Crystal & Symmetry & Case & Method & Remark & Result \\
\hline
α-aluminum oxide & - & substitutional platinum impurity at the aluminum site (Pt$_{Al}$), 1 in 16 & mBJ & - & net spin magnetisation per cell 1 μB; highest spin moment of any atom 0.618 μB \\
monoclinic TaMoReSe$_{6}$ & #8 & isolated sheet, 2 layers & BEEF-vdW & - & electron affinity (EA) 4.46 eV \\
MoRuRhCo & Pmm2 & - & PET-OMat-S (machine-learned potential) & - & volume per atom 13.4 Å^3/atom \\
tetragonal Ni$_{4}$Zn & #87 & (100) slab, 8.3 Å film & r²SCAN & - & workfunction 4.41 eV \\
orthorhombic BaPtNiAl$_{5}$ & #44 & (100) slab, 4.1 Å film & WC & - & density of states within about 0.2 eV of the Fermi energy 0.502 states/eV per atom \\
Ti2InGa & P4/mmm & (110) surface, 4.1 Å film & LDA & doubtful: it includes the strain energy of another functional's geometry & surface energy 1.73 J/m² \\
rhombohedral Y$_{2}$SbTe & #166 & - & GGA-PBEsol & - & density of states within about 0.2 eV of the Fermi energy 0.403 states/eV per atom; average Fermi velocity 6.635 10⁵ m/s \\
K2AgCuTe2 & P-6m2 & Pb substituting for Ag, 1 in 4 & HSE & doubtful: a missing or small moment may come from starting with too little spin, or none & theoretical largest eigenvalue gap in the neighborhood of the Fermi level 1.186 eV; theoretical energy gap between occupied and unoccupied states 0.000 eV; net spin magnetisation per cell 0.250 μB; highest spin moment of any atom 0.062 μB \\